Simulation summary

Compound & Symmetry & Method & Remark & Harmonic mean of the directional hole effective masses [m_0] \\
\hline
Sr2OBr2 & Ibam & GGA-PBEsol & doubtful & 2.129 \\